DFT results

At the transition-state theory on HSE06-D3(BJ)//r2SCAN+rVV10 level, the reaction O-H* + TiCl4 → O-TiCl3* + HCl on a-HfO$_2$ with a surface OH coverage of 6.7 per nm² (cell footprint 1.19 nm², gas pressure set to 10 Pa) (remark: not checked against measurements; one patch of a glass that a learned potential made) shows an E$_a$ for desorption of the gaseous product (Arrhenius, 250 °C) of 0.21 eV and a log10 k in s⁻¹ for the product desorption step at 250 °C of 12.6.